Calculated properties

With B3LYP-D4/C-PCM, we obtain for the third transition state in the aqueous cleavage of the Si-H bond of Si-H at a corner of a ten-atom cage cut from silicon and capped with H, as on a (111) face (a cluster model of silicon) by NH2O⁻ (3 further explicit waters, etchant at 1 mol/L, associative path; at this point: H transfer) a r(Si–H_leaving) of 4.388 angstrom and an absolute value of the imaginary frequency of 1183 cm^-1.